[PET-OMat-S (machine-learned potential)] Zr4InGa (space group No. 12): formation energy per atom = -0.30 eV/atom
[evGW@r²SCAN] hexagonal BN, applied [0001]–[1-100] shear of +1.5%: computed energy band gap = 6.70 eV; vs lab value: unstrained BN (hexagonal, P63/mmc): band gap = 6.4 eV (approximate)
[HSE06] Y2HfN3 (space group No. 164): average volume per atom = 13.3 Å^3/atom
[B1WC] IrSiSe (space group No. 14), cell parameters taken from IrSiTe: computed direct gap E_g,dir = 1.748 eV